DFT results

Crystal & Case & Theory & Effective coordination number of Y & Mean bond length of Y [Å] & Effective coordination number of Zr & Mean bond length of Zr [Å] & Effective coordination number of O & Mean bond length of O [Å] \\
\hline
ZrO$_{2}$ + 12.5 at.% Y (cation basis), orthorhombic Pbca, antipolar, with 3.12% of O sites empty to balance the dopant charge & clamped to the polar phase's (001) plane at 0% biaxial strain, in its own lowest orientation, one quasi-random Zr28Y4O62 cell & r2SCAN+rVV10 & 6.7 & 2.284 & 6.6 & 2.140 & 3.4 & 2.151 \\